We ran LAK on r²SCAN geometries on heavily doped AlAs (F-43m) with 3.12% substitution of Al by Cd ([Cd] = 6.8×10²⁰ cm⁻³) (non-SOC calculation, ordered array of neutral impurities, host at its undoped r2SCAN lattice constants) (remark: not checked against measurements) and found that its spectral weight kept by the unfolded band (at the Fermi surface) is 63 %, its share of the band on Cd (at the Fermi surface) is 7.6 % and its share of the band on the replaced atom before doping (at the Fermi surface) is 0.6 %.
When Si3Ge (P-4m2) with a substitutional Tl concentration of 7.5×10²⁰/cm³ (2.08% of Si lattice sites) (ordered alloy host, neutral periodic dopants, site surrounded by 2 Si and 2 Ge, undoped r2SCAN lattice kept, Wyckoff site symmetry mm2, no SOC) is calculated with HSE06 on r²SCAN geometries (remark: not checked against measurements; another form is close in energy, and other methods may prefer it; the band is ill-defined at some k-points), the spectral weight kept by the unfolded band (at the Fermi surface) is 67 %, the share of the band on Tl (at the Fermi surface) is 9.7 % and the share of the band on the replaced atom before doping (at the Fermi surface) is 1.4 %.
We ran LAK on r²SCAN+rVV10 geometries on 2H-WSe2 (P63/mmc) with Br on 6.25% of the Se sites (2.0×10²¹ cm⁻³) (bulk layered crystal, periodic array of neutral dopants, at the undoped r2SCAN+rVV10 lattice, no spin-orbit coupling) (remark: not checked against measurements; the band is ill-defined at some k-points) and found that its spectral weight kept by the unfolded band (at the Fermi surface) is 66 %, its share of the band on Br (at the Fermi surface) is 3.2 % and its share of the band on the replaced atom before doping (at the Fermi surface) is 2.3 %.
We ran r2SCAN on GaN (P63mc) at a doping level of 2.7×10²¹ cm⁻³ (6.25% substitution of Ga by Hf) (non-SOC calculation, ordered array of neutral impurities, host at its undoped r2SCAN lattice constants) (remark: not checked against measurements) and found that its spectral weight kept by the unfolded band (at the Fermi surface) is 58 %, its share of the band on Hf (at the Fermi surface) is 17 % and its share of the band on the replaced atom before doping (at the Fermi surface) is 2.2 %.